Calculated properties

Within r2SCAN-D4//ωB97X-D3(BJ), the gas-phase dissociation Et2S2 → CH3CH2SS + C2H5 (parent molecule: diethyl disulfide) (remark: not checked against measurements) is found to have a 0 K bond dissociation energy of 2.14 eV.
Within transition-state theory on r2SCAN+rVV10 (no better than guessing on published processes), the initial uptake of MoOF4 after the inhibitor acetic acid (100 Pa; a layer with a one-molecule gap in each cell wherever it stays) on bare W(110) vs. amorphous Si3N4 (4.3 nm⁻² NH2, 4.3 nm⁻² NH) (precursor pressure of 10 Pa) (remark: this method missed its lab check on sticking probabilities; first steps on ideal surfaces, not a film's selectivity; one patch of a glass that a learned potential made; the slab has a lower form; this approach missed its lab check on selectivity; uptake on Si3N4 may be too low; uptake on W(110) is rough) is found to have a base-10 logarithm of the uptake rate on W(110) relative to Si3N4 at 250 °C of 2.5 and a base-10 logarithm of the uptake rate on W(110) relative to Si3N4 at 400 °C of 2.7.